crystal	symmetry	theory	lowest optical phonon at the zone centre (negative if imaginary) [cm⁻¹]
Sr2IrInO6	C2/m	MACE-MPA-0 (machine-learned potential)	74.46